SrIr$_2$Ge$_2$ (I4/mmm)
functional: r2SCAN+rVV10
lowest Grüneisen coefficient of Brillouin-zone-centre vibrations with frequencies exceeding 50 cm⁻¹: 1.02
Grüneisen parameter γ of the highest Γ-point mode: 1.73
pressure coefficient of the highest-frequency Raman mode: 4.05 cm⁻¹ per GPa
dω/dP of the highest-frequency Γ-point mode: 4.05 cm⁻¹ per GPa
maximum zone-center phonon frequency without the nonanalytic correction: 252 cm^-1
bulk modulus B under hydrostatic conditions: 107 GPa

SrSnS$_2$ (Pm), wavelength: 580, thickness: 500, diameter: 5, bias: 0, gap: HSE06, bands: semilocal
functional: AMSET (on r2SCAN's bands)
electron drift mobility in the photodiode: 123.3 cm²/Vs
hole drift mobility in the photodiode: 104.9 cm²/Vs

ZnV$_2$O$_6$ (Pbcn), temperature: 300
functional: Boltzmann equation in the hybrid HSE06
HSE06 lattice thermal conductivity κ$_{lat}$ at 300 K, averaged over x, y and z: 2.15 W m-1 K-1
lowest directional lattice thermal conductivity at 300 K from the Boltzmann transport equation with HSE06: 1.59 W m-1 K-1
ratio of maximum to minimum directional lattice thermal conductivity at 300 K from the Boltzmann transport equation with HSE06: 1.95
mode-averaged phonon linewidth normalized by frequency at 300 K with the HSE06 hybrid functional: 4.2 %
fractional contribution of the wave-like channel to κ$_{ph}$ at T = 300 K (BTE, HSE06 force constants): 35.32 %

TaFe$_2$Ru$_9$Ga$_6$ (P$\bar{3}$1m)
functional: r²SCAN
atomic volume: 14 Å^3/atom

In$_4$Ge$_4$O$_{13}$F (F$\bar{4}$3m)
functional: r2SCAN+rVV10
modulus of rigidity: 68 GPa
Young's modulus: 184 GPa

TmSiO (P6$_3$mc)
functional: r2SCAN with the gap of HSE06, with independent particles
k$_{film}$(365 nm): 1.36
Re(ñ) of the film at 365 nm: 4.20

GaO (Pbca), gap: G0W0, wavelength: 589, thickness: 500
functional: r2SCAN with independent particles and G0W0's gap, at 589 nm
index of refraction at λ = 589 nm (if hν is below the direct bandgap): 1.98
birefringence at 589 nm (if below the direct band gap): 0.140

Zr$_2$CoGa$_8$ (P4/mmm)
functional: G0W0 from r2SCAN
τ$_e$ at 2 eV (G₀W₀): 11.3 fs
electron inelastic mean free path λ at 2 eV in the G0W0 approximation: 4.6 nm
electron inelastic mean free path λ at 5 eV in the G0W0 approximation: 1.2 nm
hot-hole lifetime at 2 eV (G0W0): 8.9 fs
G0W0 hole inelastic mean free path at 2 eV: 2.9 nm

Li$_6$C$_3$Br$_2$ (I4/mmm)
functional: HSE
atomic volume: 15 Å^3/atom

Y$_2$Ge$_3$ (Fmmm)
functional: r²SCAN
modulus of rigidity: 46 GPa
Young's modulus: 115 GPa

Mg$_2$CrNb$_2$O$_8$ (P2$_1$/c)
functional: r2SCAN+U with the gap of HSE06, with independent particles
k$_{film}$(193 nm): 1.14
Re(ñ) of the film at 193 nm: 2.57

NaCl-type ScO
functional: GGA-PBEsol
logarithmically averaged phonon energy ħω_log: 23.9 meV
defect-free London length λ$_L$: 36 nm
superconducting coherence length in the clean limit: 28 nm
superconducting gap variation over the Fermi surface: 61 %
λ⟨ω²⟩: 958 meV²

CuAl$_3$SiAs$_4$Se (P1)
functional: r²SCAN
ΔH$_f$: -0.5 eV per atom

Hf$_4$V$_3$C$_3$Cl$_7$F (P3m1), wavelength: 555, thickness: 200
functional: r²SCAN
smallest eigenvalue of the plasma frequency tensor: 0.00 eV
E$_p$,mid/E$_p$,max of the three principal plasma energies: 0.98
reflectance at 555 nm: 16 %
−ε$_1$/ε$_2$ at 555 nm: 0.00
CIE L*: 46
a* value: 0.00

Li$_2$GeV$_2$O$_8$ (P$\bar{4}$)
functional: r²SCAN
calculated bandgap energy: 3.6 eV

Zn$_2$SnSiAs$_4$ (I$\bar{4}$)
functional: Boltzmann equation in r2SCAN
relative coherence contribution to the lattice thermal conductivity at 300 K (BTE, r2SCAN): 0.60 %
κ$_L$,max/κ$_L$,min at 300 K (r2SCAN, BTE): 1.04
lowest principal lattice thermal conductivity at 300 K from the phonon Boltzmann equation with r2SCAN force constants: 14.59 W m-1 K-1
average relative linewidth ⟨Γ/ω⟩ at 300 K from the r2SCAN phonon Boltzmann equation: 0.63 %
BTE-calculated mean phonon thermal conductivity κ$_{ph}$ at 300 K using the r²SCAN functional: 14.94 W m-1 K-1

V$_3$Co$_2$SiO (Fd$\bar{3}$m)
functional: r²SCAN
largest local moment: 1.24 μB
μ_0M_s: 0.62 T
spin polarization ratio at the Fermi energy (absolute value): 96 %
min(E$_{non}$-FM) − E$_{FM}$: 50 meV per magnetic atom

TiTa2O4N2 (P42/mnm)
functional: r²SCAN
remark: without LO-TO splitting
highest optical phonon frequency at Γ: 911 cm^-1

KLi$_2$Ba$_4$Fe$_2$H$_{15}$ (P$\bar{3}$m1)
functional: r²SCAN
modulus of rigidity: 25 GPa
Young's modulus: 61 GPa

ScIr$_2$Ga (Fm$\bar{3}$m)
functional: Meep, on r2SCAN+rVV10
image contrast of the mask's dense lines: 93.4 %
two-pitch best-focus delta of the mask: 7.5 nm

TlNi$_3$ScHf$_3$Te$_8$ (P3m1), temperature: 300
functional: Boltzmann equation in PET-MAD, on a structure that the potential relaxed and DFT didn't
mean phonon thermal conductivity κ$_{ph}$ at 300 K from the Peierls-Boltzmann equation with a learned interatomic potential: 0.82 W m-1 K-1
phonon thermal conductivity in the direction of highest conductivity at 300 K from Boltzmann transport calculations with an ML potential: 1.17 W m-1 K-1
lattice thermal conductivity along the least conductive direction at 300 K (BTE, machine-learned potential): 0.12 W m-1 K-1
lattice thermal conductivity anisotropy ratio κ$_{max}$/κ$_{min}$ at 300 K (BTE, machine-learned potential): 9.67
κ$_L$,avg (300 K, isotopically pure, BTE, MLIP): 0.83 W m-1 K-1
mean frequency-normalised phonon linewidth at 300 K from MLIP-based Boltzmann transport: 2.46 %

Cu4CdZnO8 (P2/c)
functional: r²SCAN
net magnetization: 0.0 μB per atom

CaRhIn$_4$ (Pmma)
functional: r²SCAN
r2SCAN resistivity of a square wire of width 8 nm at 300 K, including any spin-orbit correction: 30.0 μΩ cm
τ$_{Drude}$ (300 K, r2SCAN, SOC-corrected where applicable): 19.9 fs
phonon-limited resistivity at 77 K from the Ziman formula (r2SCAN, including any spin-orbit correction): 3.62 μΩ cm
plasma energy ħω_p calculated with r2SCAN, including any SOC shift: 3.67 eV
phonon-limited TCR at 300 K (r2SCAN, including any SOC correction): 0.347 % per K
ρ$_{max}$/ρ$_{min}$ over crystal directions: 2.20

Au$_3$VTe$_4$ (P$\bar{4}$3m)
functional: r2SCAN+rVV10
atomic volume: 29 Å^3/atom